First-principles data

With SG4, we obtain for a sheet of monoclinic SnBiSbTe$_{4}$ (P2/m, #10) (2-layer stack) a hole effective mass m$_{h}$* harmonically averaged over directions of 0.882 m₀. Calculations on monoclinic Mg$_{3}$La$_{3}$Cu$_{3}$As$_{2}$P$_{4}$ (Cm, #8) with vdW-DF2 yield a hole effective mass m$_{h}$* harmonically averaged over directions of 0.414 m₀. With rVV10, we obtain for a sheet of rhombohedral SrBi$_{2}$O$_{4}$ (R$\bar{3}$m, #166) (2-layer stack) a hole effective mass m$_{h}$* harmonically averaged over directions of 0.778 m₀. Calculations on monoclinic ZnHg$_{3}$V$_{4}$O$_{14}$ (C2, #5) with GGA-PBEsol (remark: doubtful) yield a hole effective mass m$_{h}$* harmonically averaged over directions of 2.751 m₀. With GGA-PBEsol, we obtain for triclinic Zn$_{4}$Si$_{3}$GeO$_{12}$ (P$\bar{1}$, #2) a hole effective mass m$_{h}$* harmonically averaged over directions of 2.194 m₀, a Voigt–Reuss–Hill shear modulus of 134.6 GPa, a VRH Young's modulus of 342.5 GPa, a highest Γ-point phonon frequency of the simulation cell of 793.1 cm⁻¹, an E$_{mix}$ (ref. ZnGeO$_{3}$ and ZnSiO$_{3}$, both Pnma) of 5.565 meV atom⁻¹ and an isotropic Poisson ratio (VRH) of 0.272. Calculations on BaTeSe2 (C2/c) with r²SCAN yield a hole effective mass m$_{h}$* harmonically averaged over directions of 0.741 m₀, a Voigt–Reuss–Hill shear modulus of 8.99 GPa, a VRH Young's modulus of 22.64 GPa, an isotropic Poisson ratio (VRH) of 0.259 and a longitudinal sound speed in the polycrystalline material of 2.313 km s⁻¹. With rVV10, we obtain for a sheet of rhombohedral SbAt$_{3}$ (R$\bar{3}$, #148) (2-layer stack) a hole effective mass m$_{h}$* harmonically averaged over directions of 1.255 m₀. With HSE06+D3(BJ), we obtain for orthorhombic AtBr$_{2}$Cl (Cmc2$_{1}$, #36) a hole effective mass m$_{h}$* harmonically averaged over directions of 1.306 m₀, a Voigt–Reuss–Hill shear modulus of 5.56 GPa, a VRH Young's modulus of 14.73 GPa, a highest Γ-point phonon frequency of the simulation cell of 301.7 cm⁻¹, an E$_{mix}$ (ref. AtCl$_{3}$ and AtBr$_{3}$, both Cmc21) of -6.974 meV atom⁻¹ and an isotropic Poisson ratio (VRH) of 0.324. With GGA-PBEsol, we obtain for tetragonal lead chromate (I4$_{1}$/a, #88) a hole effective mass m$_{h}$* harmonically averaged over directions of 0.983 m₀. Calculations on Na10AsPO8Te2 (P-4m2) with TASK (remark: doubtful) yield a hole effective mass m$_{h}$* harmonically averaged over directions of 2.301 m₀. Calculations on cubic Fr$_{2}$NaAsBr$_{6}$ (Fm$\bar{3}$m, #225) with GAM yield a hole effective mass m$_{h}$* harmonically averaged over directions of 1.922 m₀. With LDA, we obtain for a sheet of BiSeI (P21/m) (2 layers) a hole effective mass m$_{h}$* harmonically averaged over directions of 1.350 m₀. With LDA, we obtain for Na2AlScSe4 (P2/m) a hole effective mass m$_{h}$* harmonically averaged over directions of 0.353 m₀. Calculations on a sheet of trigonal Ga$_{2}$TeS (P$\bar{3}$m1, #164) (2-layer stack) with TM yield a hole effective mass m$_{h}$* harmonically averaged over directions of 0.183 m₀. Calculations on orthorhombic HgMg$_{3}$Te$_{4}$ (Pmm2, #25) with GGA-PBEsol yield a hole effective mass m$_{h}$* harmonically averaged over directions of 0.536 m₀, a Voigt–Reuss–Hill shear modulus of 12.09 GPa, a VRH Young's modulus of 32.77 GPa, a highest Γ-point phonon frequency of the simulation cell of 271.8 cm⁻¹, an isotropic Poisson ratio (VRH) of 0.355 and a longitudinal sound speed in the polycrystalline material of 3.333 km s⁻¹. Calculations on orthorhombic Fr$_{2}$NiH$_{3}$F (Fmm2, #42) with r²SCAN (remark: doubtful) yield a hole effective mass m$_{h}$* harmonically averaged over directions of 6.819 m₀. Calculations on monoclinic W$_{3}$Mo$_{2}$S$_{10}$ (Cm, #8) with rVV10 yield a hole effective mass m$_{h}$* harmonically averaged over directions of 0.705 m₀, a Voigt–Reuss–Hill shear modulus of 37.44 GPa, a VRH Young's modulus of 92.65 GPa and an isotropic Poisson ratio (VRH) of 0.237. With GGA-PBEsol, we obtain for monoclinic SrTlO$_{2}$Br (P2$_{1}$/m, #11) (remark: doubtful) a hole effective mass m$_{h}$* harmonically averaged over directions of 3.735 m₀. With r²SCAN, we obtain for MgZrRhIn (F-43m) a hole effective mass m$_{h}$* harmonically averaged over directions of 0.747 m₀. Calculations on tetragonal lithium metathioborate (I$\bar{4}$2d, #122) with rMS-RPBEl yield a hole effective mass m$_{h}$* harmonically averaged over directions of 0.524 m₀. With GGA-PBEsol, we obtain for Ca3MgO12 (C2) a hole effective mass m$_{h}$* harmonically averaged over directions of 2.263 m₀ and an E$_{mix}$ (ref. CaO$_{3}$ and MgO$_{3}$, both Aea2) of -5.217 meV atom⁻¹. Calculations on Mg2GeSiO6 (P21/c) with r2SCAN+rVV10 yield a hole effective mass m$_{h}$* harmonically averaged over directions of 1.555 m₀. With LDA, we obtain for Li2Y2IBr7 (Cm) (remark: doubtful) a hole effective mass m$_{h}$* harmonically averaged over directions of 1.196 m₀. With r²SCAN, we obtain for a sheet of trigonal H$_{2}$P$_{2}$ZrO$_{6}$ (P$\bar{3}$, #147) (1 layer thick) a hole effective mass m$_{h}$* harmonically averaged over directions of 6.437 m₀.